RPBE + transition-state theory with r²SCAN vibrations run on cobalt disilicide (Fm-3m), 0.2 at% Si above stoichiometry (remark: the same calculation in r2SCAN missed its lab check on diffusion in compounds; the vibrations may not be converged with the k-points; a lower path may exist) finished: log10 of the net-transport (not tracer) diffusivity of Co in cm²/s at 100 °C = -34.7, log10 of the net-transport (not tracer) diffusivity of Co in cm²/s at 300 °C = -23.8, log10 of the net-transport (not tracer) diffusivity of Co in cm²/s at 400 °C = -20.8